Compound  Space group  System  Functional  Remark  Result
a shorted capacitor of wurtzite Al0.75Y0.25N (0001) between Ta-ended TaN(111) electrodes  -  8 cation planes thick, ordered alloy with zigzag chains of the rarer cation, rock-salt TaN strained to fit the film, abrupt single-domain model  RPBE on r2SCAN+rVV10 geometries  the same calculation in HSE06 missed its lab check; the electrode is strained by up to 7.8%; an electrode reconstructed  electron Schottky barrier height with polarization pointing away from the interface 0.81 eV; φBn at the interface where P points from the film into the electrode 1.20 eV; hole barrier height for polarization directed away from the interface 2.05 eV; hole Schottky barrier height with polarization pointing toward the interface 1.66 eV
clean (110) facet of Mo  -  Mo(CO)6 adsorbed on a full inhibitor layer of isopropanol (bound by iPrOH → C3H7O* + ½ H2; 3.9 per nm²), in-plane cell area 1.54 nm²  transition-state theory on optB88-vdW//r2SCAN+rVV10  not checked against measurements; with estimated vibrations  log10(k_des/s⁻¹) for molecular desorption at 150 °C 11.7; log10(k_des/s⁻¹) for molecular desorption at 250 °C 12.6
amorphous Ga-Zn oxide (Ga:Zn = 1:1)  -  O atom (neighbours Ga at 1.83 Å (which has 3 O), Ga at 1.85 Å (4 O), Zn at 2.04 Å (4 O); 3.05 Å from the defect) at an O vacancy holding one H (charge 0; as H on metal; the missing O was bonded to 2 Ga and 1 Zn; nearest metals Ga at 1.8 Å, Ga at 2.0 Å, Zn at 2.4 Å, Ga at 3.6 Å and Ga at 3.7 Å)  LAK on r2SCAN geometries  a learned potential made the glass; this form is never the stable one in HSE06  spin-up minus spin-down s-electron count in the atomic PAW sphere 0.004 electrons; p-orbital spin population in the atom's PAW sphere 0.051 electrons
W2C  P-31m  Si on C's site, the lowest of the inequivalent sites, rich limits set by the pure elements or spontaneous vacancies, ignoring other compounds  RPBE on r2SCAN geometries  not checked against measurements  E_sol(Si), W-rich, μ_Si = E_bulk(Si) 3.31 eV; E_sol(Si), C-rich, μ_Si = E_bulk(Si) 3.41 eV
Ge–Si bond oxidation in GeH2(SiH3)-SiH3 (SiGe cluster model) by aqueous Cl2  -  extra explicit H2O: 3, etchant: 1 mol/L, mechanism: one-step oxidation  ωB97M-V/C-PCM//B3LYP-D4  this method missed its lab check  Gibbs energy change ΔG for forming the prereaction complex from the separated reactants at 25 °C 38.2 kJ mol⁻¹; ΔGTS vs. isolated reactants (Ge–Cl + Si–Cl formation, Ge–Si + Cl–Cl scission, T = 25 °C) 112.1 kJ mol⁻¹; Gibbs free energy of the product complex relative to the separated reactants at 25 °C -316.8 kJ mol⁻¹
reaction SiI* → I* + Si* on Si/Ti-terminated C54-TiSi2(131) (axes a < b < c)  -  -  harmonic transition-state theory on optB88-vdW//rev-vdW-DF2  the same calculation in rev-vdW-DF2 missed its lab check on barriers; the surface itself rearranges  lg(k_fwd/s⁻¹) at 200 °C 10.1; lg(k_fwd/s⁻¹) at 300 °C 10.6; lg(k_fwd/s⁻¹) at 400 °C 11.0
amorphous indium gallium zinc oxide with an atomic ratio of In:Ga:Zn = 4:2:3  -  O atom (of a hydroxyl; neighbours In at 2.08 Å (which has 6 O), In at 2.20 Å (5 O); H at 0.971 Å; 0.97 Å from the defect) at interstitial H (charge +1; as a hydroxyl; nearest metals Ga at 2.4 Å, Zn at 2.5 Å, In at 2.5 Å, Zn at 2.7 Å and In at 2.7 Å), broadened by 1 eV, energy scale aligned to the experimental peak of ZnO  r2SCAN with half a core hole  such values missed their lab check; a learned potential made the glass  O K-edge XANES onset energy at σ = 0.25 Mb 533.09 eV; E_centroid (O K-edge XAS, 528–548 eV) 539.90 eV; position of the 1st of 2 absorption peaks at the O K edge 535.1 eV; energy of the 2nd of 2 peaks in the O K-edge XANES 538.7 eV
Ru(0001), with a quarter layer of O in hcp hollows (2×2)  -  Si atom (bonded to 2 N and 2 C) of intact adsorbed SiMe2(NMe2)2, coverage 0.99 per nm²  r2SCAN ΔSCF on r2SCAN+rVV10 geometries  its lab check passed, but had no case like this; the hole is probably overscreened in this small cell  EB(Si 2p3/2) (EF = 0, calibrated to one experimental line) 101.06 eV
protonolysis reaction In(CH3)3(g) + N2H4(g) → In(NH2NH)(CH3)2(g) + CH4(g)  -  -  ωB97X-D3(BJ)  -  ΔrS(298 K, 1 bar) -30.5 J/(mol K); ZPE correction to ΔH_rxn -2.0 kJ mol⁻¹
vicinal 4H-SiC(000-1) surface with bilayer steps and H termination  -  reaction NH3(g) + H* → NH2* + H2(g) (exchange with a surface group; the two bonds swap partners) at a surface Si atom at a step's edge, in-plane supercell area 2.62 nm²  ωB97M-V//r2SCAN+rVV10 with a CCSD(T) cluster correction  not checked against measurements  Ea from the adsorbed state 2.84 eV; transition-state energy relative to the separated reactants 2.60 eV; reverse barrier from the adsorbed products 3.04 eV; overall activation energy, largest rise from any state to a later one, with desorption included 2.84 eV
H/Si(100)-(2×1) (1 H on each dimer atom)  -  ordered monolayer of the alkene C8H7F9 (Si-H* + R-CH=CH2 → Si-CH2CH2R*, R = 1H,1H,2H,2H-perfluorohexyl), Γ = 3.38 molecules nm⁻², 2/cell  BEEF-vdW on rev-vdW-DF2 geometries  this kind of calculation missed its lab check; such changes were mostly too negative  coating-induced work function change Δφ from the vacuum level shift under flat-band conditions 0.59 eV
the gas-phase dissociation C2F3I⁻ → CF2CI⁻ + F  -  parent molecule: trifluoroiodoethylene  ωB97M-V//ωB97X-D3(BJ)  not checked against measurements  dissociation energy D_0 3.30 eV